DFT results

formula  system  theory  remark  Arrhenius activation energy of molecular desorption at 250 °C [eV]  lg(A/s⁻¹) for desorption of the undissociated molecule, T = 250 °C  decadic logarithm of the molecular desorption rate constant in s⁻¹ at 150 °C  decadic logarithm of the molecular desorption rate constant in s⁻¹ at 250 °C  decadic logarithm of the molecular desorption rate constant in s⁻¹ at 350 °C
aminated monoclinic HfO2(001), with 3.8 bridging NH2 and 3.8 bridging OH per nm²  tetrakis(dimethylamido)hafnium adsorbed, 1.06 nm² cell  transition-state theory on r2SCAN+rVV10  not checked against measurements; crowded by its periodic images; the slab has a lower form  1.40  23.9  7.2  10.4  12.5